Calculated properties

[r²SCAN] MnCoAl2 (P4/mmm): shear modulus = 101 GPa, Young's modulus = 235 GPa
[r²SCAN] TaNiP (P-62m): shear modulus = 95 GPa, Young's modulus = 251 GPa
[r²SCAN] TaNiPt2 (Pmmn): shear modulus = 100 GPa, Young's modulus = 266 GPa
[r²SCAN] LaRhHg (Cmcm): shear modulus = 23 GPa, Young's modulus = 63.7 GPa
[r2SCAN+rVV10] BaP3 (C2/m): shear modulus = 28 GPa, Young's modulus = 72 GPa
[r²SCAN] MgNi3Ge2 (P6_3/mmc): shear modulus = 58 GPa, Young's modulus = 150 GPa
[r²SCAN] PrCoSi (P4/nmm): shear modulus = 39 GPa, Young's modulus = 97 GPa
[r²SCAN] Y2Se3 (Fddd): shear modulus = 28.2 GPa, Young's modulus = 70 GPa